DFT results

[RPBE] diffusion of the interstitial F in bulk CsCl-type NiAl (remark: not checked against measurements): migration energy barrier = 0.30 eV
[r2SCAN meta-GGA] TiSi₂ [Fddd, No. 70], cadmium on the silicon site, Δμi ≤ 0 and vacancy E_f ≥ 0 as the only bounds on the rich limits, no limits from other compounds (remark: not checked against measurements): Cd impurity formation energy in the Ti-rich limit, referenced to bulk Cd = 1.51 eV, Cd impurity formation energy in the Si-rich limit, referenced to bulk Cd = 2.30 eV